Computed values

CsCl-type HfOs; derived from r2SCAN, and from the RPA on the lowest face (on RPBE's orbitals, with r2SCAN's relaxation); ratio of shear modulus times atomic spacing to surface energy by the RPA: 10.6